Computed values

| crystal | symmetry | case | theory | electronic DOS in a window of about ±0.4 eV centered on the Fermi energy [states/eV per atom] |
|---|---|---|---|---|
| Sc3SiC | Pm-3m | Ni substituting for Si, 1 in 7 | GGA-PBEsol | 0.445 |